| Crystal | Symmetry | Theory | Result |
|---|---|---|---|
| tetragonal Al<sub>2</sub>GeTe<sub>4</sub> | I-4 | r2SCAN+rVV10 | conduction-band density-of-states effective mass 1.0 m₀; conduction-band effective DOS at 300 K 2.6e+19 cm⁻³; energy separation to the next conduction band 0.45 eV; hole effective mass 0.50 m₀; m<sub>h</sub>* (DOS) 1.6 m₀; effective DOS N<sub>v</sub> (T = 300 K) 5.2e+19 cm⁻³ |
| tetragonal Cs<sub>2</sub>HfIBr<sub>5</sub> | I4mm | r2SCAN+rVV10 | conduction-band density-of-states effective mass 5.0 m₀; conduction-band effective DOS at 300 K 2.8e+20 cm⁻³; energy separation to the next conduction band 0.00 eV; hole effective mass 1.2 m₀; m<sub>h</sub>* (DOS) 2.3 m₀; effective DOS N<sub>v</sub> (T = 300 K) 8.8e+19 cm⁻³ |
| triclinic Ag<sub>2</sub>PdAuCl<sub>6</sub> | P1 | r2SCAN+rVV10 | conduction-band density-of-states effective mass 9.2 m₀; conduction-band effective DOS at 300 K 7e+20 cm⁻³; energy offset of the next same-spin conduction band 0.48 eV; hole effective mass 7.2 m₀; m<sub>h</sub>* (DOS) 6.9 m₀; effective DOS N<sub>v</sub> (T = 300 K) 4.6e+20 cm⁻³ |
| trigonal Bi<sub>2</sub>ZnO<sub>6</sub> | P-31m | r²SCAN | conduction-band density-of-states effective mass 0.12 m₀; conduction-band effective DOS at 300 K 9.8e+17 cm⁻³; energy separation to the next conduction band 3.17 eV; hole effective mass 3.7 m₀; m<sub>h</sub>* (DOS) 13 m₀; effective DOS N<sub>v</sub> (T = 300 K) 1.2e+21 cm⁻³ |
| Ra2LaWO6 | R-3m | r2SCAN+U | conduction-band density-of-states effective mass 2.6 m₀; conduction-band effective DOS at 300 K 1.1e+20 cm⁻³; energy offset of the next same-spin conduction band 0.00 eV; hole effective mass 4.0 m₀; m<sub>h</sub>* (DOS) 6.2 m₀; effective DOS N<sub>v</sub> (T = 300 K) 3.9e+20 cm⁻³ |
| rhombohedral Ho<sub>6</sub>WO<sub>12</sub> | R-3 | r²SCAN | conduction-band density-of-states effective mass 12 m₀; conduction-band effective DOS at 300 K 1e+21 cm⁻³; energy separation to the next conduction band 0.07 eV; hole effective mass 3.4 m₀; m<sub>h</sub>* (DOS) 11 m₀; effective DOS N<sub>v</sub> (T = 300 K) 9.1e+20 cm⁻³ |
| rhombohedral BiCuF<sub>6</sub> | R-3 | r²SCAN | conduction-band density-of-states effective mass 14 m₀; conduction-band effective DOS at 300 K 1.4e+21 cm⁻³; energy offset of the next same-spin conduction band 0.02 eV; hole effective mass 1.0 m₀; m<sub>h</sub>* (DOS) 1.1 m₀; effective DOS N<sub>v</sub> (T = 300 K) 2.9e+19 cm⁻³ |
| orthorhombic Rb<sub>2</sub>CrSe<sub>2</sub> | Ibam | r2SCAN+rVV10 | conduction-band density-of-states effective mass 11 m₀; conduction-band effective DOS at 300 K 9.1e+20 cm⁻³; energy offset of the next same-spin conduction band 0.83 eV; hole effective mass 8.9 m₀; m<sub>h</sub>* (DOS) 10 m₀; effective DOS N<sub>v</sub> (T = 300 K) 8.1e+20 cm⁻³ |
| C11H8BrN3O | P-1 | r2SCAN+rVV10 | conduction-band density-of-states effective mass 8.3 m₀; conduction-band effective DOS at 300 K 6e+20 cm⁻³; energy separation to the next conduction band 0.04 eV; hole effective mass 2.9 m₀; m<sub>h</sub>* (DOS) 4.4 m₀; effective DOS N<sub>v</sub> (T = 300 K) 2.3e+20 cm⁻³ |
| tetragonal FeVAsO<sub>6</sub> | P4<sub>2</sub>nm | r2SCAN+U | conduction-band density-of-states effective mass 11 m₀; conduction-band effective DOS at 300 K 9.4e+20 cm⁻³; energy offset of the next same-spin conduction band 0.00 eV; hole effective mass 8.5 m₀; m<sub>h</sub>* (DOS) 13 m₀; effective DOS N<sub>v</sub> (T = 300 K) 1.1e+21 cm⁻³ |
| Na2MgMoO4 | P2/m | r2SCAN+U | conduction-band density-of-states effective mass 7.7 m₀; conduction-band effective DOS at 300 K 5.4e+20 cm⁻³; energy offset of the next same-spin conduction band 1.15 eV; hole effective mass 2.9 m₀; m<sub>h</sub>* (DOS) 3.2 m₀; effective DOS N<sub>v</sub> (T = 300 K) 1.4e+20 cm⁻³ |
| monoclinic SrP<sub>7</sub> | P2<sub>1</sub>/c | r²SCAN | conduction-band density-of-states effective mass 1.4 m₀; conduction-band effective DOS at 300 K 4.2e+19 cm⁻³; energy separation to the next conduction band 0.00 eV; hole effective mass 1.4 m₀; m<sub>h</sub>* (DOS) 2.2 m₀; effective DOS N<sub>v</sub> (T = 300 K) 8.4e+19 cm⁻³ |
| orthorhombic Pb<sub>5</sub>ZnGa<sub>6</sub>S<sub>15</sub> | Ama2 | r²SCAN | conduction-band density-of-states effective mass 2.2 m₀; conduction-band effective DOS at 300 K 8.4e+19 cm⁻³; energy separation to the next conduction band 0.00 eV; hole effective mass 2.4 m₀; m<sub>h</sub>* (DOS) 4.7 m₀; effective DOS N<sub>v</sub> (T = 300 K) 2.5e+20 cm⁻³ |
| SrAgF6 | P-1 | r²SCAN | conduction-band density-of-states effective mass 9.3 m₀; conduction-band effective DOS at 300 K 7.1e+20 cm⁻³; energy offset of the next same-spin conduction band 0.25 eV; hole effective mass 5.6 m₀; m<sub>h</sub>* (DOS) 7.8 m₀; effective DOS N<sub>v</sub> (T = 300 K) 5.5e+20 cm⁻³ |
| RbCdAsCl6 | P312 | r2SCAN+rVV10 | conduction-band density-of-states effective mass 2.6 m₀; conduction-band effective DOS at 300 K 1.1e+20 cm⁻³; energy separation to the next conduction band 0.27 eV; hole effective mass 21 m₀; m<sub>h</sub>* (DOS) 20 m₀; effective DOS N<sub>v</sub> (T = 300 K) 2.3e+21 cm⁻³ |
| orthorhombic TeO<sub>2</sub> | Pnma | r2SCAN+rVV10 | conduction-band density-of-states effective mass 0.77 m₀; conduction-band effective DOS at 300 K 1.7e+19 cm⁻³; energy separation to the next conduction band 0.36 eV; hole effective mass 2.4 m₀; m<sub>h</sub>* (DOS) 7.3 m₀; effective DOS N<sub>v</sub> (T = 300 K) 4.9e+20 cm⁻³ |